H_O in low-density a-InGaZnO₄ (5.24 g/cm³), charge -1, with H bonded to Zn at 1.62 Å, Zn at 1.77 Å, and 2.56 Å from the nearest O; r²SCAN (remark: a learned potential made the glass; this method's wavenumbers just missed their lab check); frequency of the highest harmonic H mode: 1564 cm-1; q_Bader(H): -0.44 e